a-InGaZnO4 at a low density of 5.53 g/cm³, H atom (neighbours Zn at 1.69 Å (which has 3 O), Zn at 1.69 Å (3 O); nearest O at 2.74 and 2.88 Å) at an O vacancy holding one H (charge -1; as H on metal; the missing O was bonded to 1 Ga and 3 Zn; nearest metals Zn at 2.0 Å, Ga at 2.2 Å, Zn at 2.5 Å, Zn at 2.5 Å and Zn at 2.7 Å) by HSE06 on r2SCAN geometries (remark: such values missed their lab check, which had only other elements; a learned potential made the glass; it may ionize in a larger cell; metals trap two of the electrons, and in HSE06 such forms are almost never as stable as charge +1) => quadrupole coupling C_Q of ²H 0.069 MHz, field-gradient asymmetry η 0.31
Si(100)-(2×1), with one H on each dimer atom, acetic acid adsorbed, 1.18 nm² cell by transition-state theory on ωB97M-V//r2SCAN+rVV10 (remark: not checked against measurements) => log10 of the rate constant of molecular desorption in s⁻¹ (150 °C) 12.0, log10 of the rate constant of molecular desorption in s⁻¹ (250 °C) 12.7
α-quartz silica, O_i, total magnetic moment 1 μB for q = -1 and 0 μB for q = -2, metastable configuration at q = -1 by HISS + one-dimensional multiphonon theory with HSE06 coupling (remark: the repulsion is overstated; depends on where the coupling is taken; such values missed their lab check badly, and real capture can be far faster) => direct multiphonon capture cross-section at 300 K (electron capture at charge -1) 1.2e-22 cm²
clean Ru(0001) surface, bis(cyclopentadienyl)ruthenium adsorbed on a full inhibitor layer of bis(dimethylamino)dimethylsilane (bound by SiMe2(NMe2)2 → SiC6H17N2* + ½ H2; 1.9 per nm²), A = 1.57 nm² per cell by r2SCAN+rVV10 => shortest distance from the molecule's H to an inhibitor's H 2.23 Å, height of the precursor's Ru above the undisturbed layer's top heavy atom 1.4 Å, net Bader charge of the adsorbed molecule 0.00 e
HfO2 (hafnium oxide) (space group Pca21), O_i, charge +1, spin 1/2, about C1 symmetry, nucleus: O with 1 O at 1.32 Å and 3 Hf at 2.15 to 2.85 Å, part of the defect, 1.32 Å from the atom with the most spin by DD-PBE0 on HSE06 geometries (remark: this charge is never the stable one; the electron may be partly the host's own) => isotropic ¹⁷O hyperfine coupling a -28.3 MHz, axial ¹⁷O hyperfine coupling b (A∥ = a + 2b) -63.7 MHz, quadrupole coupling eQVzz/h of ¹⁷O -14.4 MHz, net spin on the atom (in its Voronoi cell) 0.348 electrons
a free-standing (001) film of 6 cation layers cut from polar orthorhombic (Pca21) ZrO2, polar axis c, 1×2 cell, with 3 × (F⁻ added on the positive face and O replaced by F on the negative face) per 53 Å² cell by LDA on r2SCAN+rVV10 geometries (remark: not checked against measurements; includes the effect of the field from its faces' net charge) => excess energy per surface area (mean of both faces, relative to the crystal and free HF and H2O at 0 K) 0.553 J/m², energy relative to the bulk monoclinic (P21/c) phase and free HF and H2O at 0 K 193.7 meV per cation
Mo (space group Im-3m), solute Co on the (110) surface, unreconstructed, with the step along [1-11], on the vicinal (5 4 -1) surface with terraces 11.5 Å wide, one Co per 8.1 Å of step, with Co in place of a step-edge Mo atom by GGA-PBEsol => magnetic moment of Co 0.3 μB
4H-silicon carbide (space group P63mc), nearest-neighbor P_C–H_i pair, 4H polytype, charge 0, on the C site with 4 Si at 1.89 Å, atom: Si with 1 H at 1.54 Å, 3 C at 1.87 to 1.88 Å and 1 P at 2.23 Å, 1.5 Å from the defect by PBEsol ΔSCF on r2SCAN geometries (remark: such values missed their lab check; the frozen core may make Si's shifts 10 to 20% too large) => core-level Si 2p binding-energy shift (relative to the same site in the perfect crystal) -0.51 eV, core-level Si 2p binding-energy shift (relative to the mean over Si's sites in the perfect crystal) -0.49 eV